Formula & Symmetry & System & Method & Remark & Result \\
\hline
Re & P63/mmc & La on Re's site & optB86b-vdW on r2SCAN geometries & not checked against measurements; may not be converged with the cell's size & La defect formation energy (reference: elemental bulk La) 3.77 eV \\
zirconium disilicide & No. 63 & bound B–vacancy pair, with the vacancy on the Zr site,, B with 3 Si and 1 Zr neighbours, host Si off its lattice sites, vacancy formation included, μ_B from α-rhombohedral B, μ_Zr from elemental Zr & r2SCAN+rVV10 on rescaled r2SCAN geometries & not checked against measurements & solution energy without ZPE correction 4.66 eV \\
an extra Co atom in amorphous WO3 & - & charge +2, Fermi level at mid-gap, mean over cells' lowest sites & PBEsol on r2SCAN geometries & not checked against measurements; a learned potential made the glass; the glass settled further in some cells & formation energy in the Co-rich limit (bulk Co reference) -1.55 eV; insertion energy relative to an isolated Co atom -7.37 eV \\
amorphous La2Si2O7 network & - & one N2 molecule, most stable location in one simulation box, center-to-nearest-atom distance in undisturbed glass: 2.74 Å, shortest contact: N···O 2.70 Å & r2SCAN on r2SCAN+rVV10 geometries & not checked against measurements; a learned potential made the glass & dissolution energy (referenced to the free gas, negative if favorable) 0.09 eV \\
titanium diboride & No. 191 & Ta-on-Ti substitution (Ta_{Ti}), chemical potentials bounded by the elemental phases or spontaneous vacancy formation, competing compounds not considered & optB86b-vdW on r2SCAN geometries & not checked against measurements; may not be converged with the cell's size & Ta impurity formation energy in the Ti-rich limit, referenced to bulk Ta 0.81 eV; Ta impurity formation energy in the B-rich limit, referenced to bulk Ta -2.48 eV \\
titanium silicocarbide & No. 194 & Pt at an interstitial site (Pt_{i}) & optB86b-vdW on r2SCAN geometries & not checked against measurements & Pt defect formation energy (reference: elemental bulk Pt) 0.21 eV \\
tungsten carbide & No. 187 & Y-on-W substitution (Y_{W}), chemical potentials bounded by the elemental phases or spontaneous vacancy formation, competing compounds not considered & PBEsol on r2SCAN geometries & not checked against measurements; may not be converged with the cell's size & Y impurity formation energy in the W-rich limit, referenced to bulk Y 3.98 eV; Y impurity formation energy in the C-rich limit, referenced to bulk Y 3.49 eV \\
interstitial Sn in amorphous La2O3 & - & charge state +4, EF at midgap, averaged over the lowest-energy site of each cell & PBEsol on r2SCAN geometries & not checked against measurements; a learned potential made the glass; the glass settled further in some cells; this method may prefer other sites & formation energy in the Sn-rich limit (bulk Sn reference) 0.59 eV; insertion energy relative to an isolated Sn atom -2.98 eV \\
Al3 Ru2 & No. 139 & W-on-Al substitution (W_{Al}), most favorable crystallographically distinct site, rich conditions limited only by the pure elements or spontaneous vacancies, no other intermetallics or compounds included & optB86b-vdW on r2SCAN geometries & not checked against measurements & W impurity formation energy in the Ru-rich limit, referenced to bulk W -0.16 eV; W impurity formation energy in the Al-rich limit, referenced to bulk W 0.96 eV \\
CoAl & Pm-3m & interstitial P, most stable site, P taken from P2 gas & r2SCAN+rVV10 on rescaled r2SCAN geometries & not checked against measurements; run without spin, though r2SCAN would give the crystal moments; the small cell strains the interstitial, raising its energy & solution energy without ZPE correction 5.25 eV; ZPE-corrected solution energy (ZPE from r2SCAN) 5.31 eV \\
C1 N1 Ti2 & No. 141 & Na at an interstitial site (Na_{i}), alloy with ordered site occupancies & PBEsol on r2SCAN geometries & not checked against measurements & Na defect formation energy (reference: elemental bulk Na) 9.99 eV \\
hafnium monocarbide & No. 225 & Si-on-Hf substitution (Si_{Hf}), chemical potentials bounded by the elemental phases or spontaneous vacancy formation, competing compounds not considered & optB86b-vdW on r2SCAN geometries & not checked against measurements & Si impurity formation energy in the Hf-rich limit, referenced to bulk Si 4.88 eV; Si impurity formation energy in the C-rich limit, referenced to bulk Si 3.46 eV \\
amorphous MgAl2O4 & - & one Ne atom, at one cell's lowest site, centred 2.46 Å from the nearest atom of the undisturbed glass, closest contact Ne to O 2.58 Å & r2SCAN on r2SCAN+rVV10 geometries & not checked against measurements; a learned potential made the glass & dissolution energy (referenced to the free gas, negative if favorable) 0.40 eV \\
ditantalum nitride & No. 162 & Zr-on-Ta substitution (Zr_{Ta}), chemical potentials bounded by the elemental phases or spontaneous vacancy formation, competing compounds not considered & PBEsol on r2SCAN geometries & not checked against measurements & Zr impurity formation energy in the Ta-rich limit, referenced to bulk Zr -0.59 eV; Zr impurity formation energy in the N-rich limit, referenced to bulk Zr -2.18 eV \\
NiSi2 & Fm-3m & interstitial Ga & RPBE on r2SCAN geometries & not checked against measurements; it pushes an atom of Si off its site & Ga defect formation energy (reference: elemental bulk Ga) 3.46 eV \\
zirconium mononitride & No. 225 & Nb-on-Zr substitution (Nb_{Zr}) & RPBE on r2SCAN geometries & not checked against measurements & heat of solution of niobium (references: bulk Nb and bulk Zr) 1.49 eV \\